First-principles data

Crystal, System, Functional, Remark, Result
a free-standing (110) film of 6 cation layers cut from rutile (P42/mnm) TiO2, "2×1 cell, bare, doped with 2 Dy for Ti and 1 O vacancy per 38 Å² cell, dopants in the outermost cation layer", r2SCAN on r2SCAN+rVV10 geometries, not checked against measurements; includes a lasting rearrangement of the host, solution energy (taking up bixbyite Dy2O3 and giving off rutile TiO2) 0.380 eV per Dy; change on doping in the vacuum-level step (face near the dopants minus far face) -0.51 eV
a free-standing (-111) film of 6 cation layers cut from monoclinic (P21/c) ZrO2, "bare, doped with 2 Dy for Zr and 1 O vacancy per 44 Å² cell, dopants in the middle layers", one-shot HSE06 on r2SCAN+rVV10 orbitals and geometries, not checked against measurements, solution energy (taking up bixbyite Dy2O3 and giving off monoclinic ZrO2) 0.670 eV per Dy